First-principles data

- Pd₄NdSb₁₂ (space group Im-3): r²SCAN density ρ 7.71 g/cm^3, E$_{compound}$ − E$_{competing}$ phases 105 meV/atom, N(E$_F$) 0.60 per eV per atom
- B1 Se2 Ta2 (space group No. 164): r2SCAN+rVV10 atomic volume 17.9 Å³/atom
- lanthanum rhenium carbide (LaReC$_2$) (space group No. 62): r²SCAN atomic volume 15.0 Å³/atom
- Rb2Ni3Se4 (space group Fmmm): r2SCAN+rVV10 atomic volume 24.0 Å³/atom
- Br3 Cr1 Li4 Se2 (space group No. 164): r2SCAN+rVV10 density ρ 4.15 g/cm^3, E$_{compound}$ − E$_{competing}$ phases 7 meV/atom, atomization energy per atom 3.49 eV atom⁻¹
- Cs2AgMnF6 (space group P42/mnm): r²SCAN magnetic moment 0.40 μB/atom
- lithium lead fluoride (LiPbF$_3$) (space group No. 186): HSE06 theoretical minimum direct energy gap 6.29 eV
- cesium nickel palladium sulfide (CsNi$_2$PdS$_4$) (space group No. 65): PBE density ρ 3.90 g/cm^3, E$_{compound}$ − E$_{competing}$ phases 17 meV/atom, atomization energy per atom 3.86 eV atom⁻¹
- Bi3 F2 K1 O4 (space group No. 8): HSE06 theoretical minimum direct energy gap 3.96 eV
- LiSr2TlGe2 (space group Pmc21): PBE magnetic moment 0.00 μB/atom
- Li3N (space group P6/mmm): HSE06 theoretical minimum direct energy gap 2.27 eV, density ρ 1.35 g/cm^3 [experiment: density = 1.27 g/cm³]
- Mn6Zn2N (space group I4/mmm): r²SCAN (remark: the magnetic order is undecided) magnetic moment 0.82 μB/atom
- Li$_7$Rh intermetallic (space group No. 194): r²SCAN atomic volume 15.9 Å³/atom
- CrF2 (space group Cmce): r2SCAN+U magnetic moment 0.00 μB/atom
- F1 H1 O1 Zn1 (space group No. 186): r2SCAN+rVV10 formation energy -1.82 eV atom⁻¹
- Li$_4$FePd$_5$ intermetallic (space group No. 123): r²SCAN formation energy -0.33 eV atom⁻¹
- strontium tantalum oxide (Sr$_2$Ta$_3$O$_9$) (space group No. 123): r²SCAN formation energy -3.24 eV atom⁻¹
- LuFe4B (space group P6/mmm): r²SCAN formation energy -0.19 eV atom⁻¹
- tungsten chloride (WCl$_3$) (space group No. 167): r2SCAN+U atomic volume 22.9 Å³/atom
- neodymium antimonide (Nd$_5$Sb$_3$) (space group No. 193): PBE density ρ 7.32 g/cm^3, E$_{compound}$ − E$_{competing}$ phases -31 meV/atom, N(E$_F$) 0.91 per eV per atom
- BaNiMn2O6 (space group Cmcm): PBE maximum atomic magnetic moment μ$_{max}$ 2.41 μB, net magnetization 0.00 T, energetic preference for ferromagnetism over the lowest-lying alternative ordering -59 meV per magnetic atom
- H1 Nb1 O4 V1 (space group No. 9): r2SCAN+U magnetic moment 0.43 μB/atom
- half-Heusler LiMgBi: HSE06 theoretical E$_{gap}$ 0.65 eV [experiment: band gap = 0.4 eV (antifluorite type)]
- manganese oxide (Mn$_5$O$_8$) (space group No. 12): r2SCAN+U formation energy -1.89 eV atom⁻¹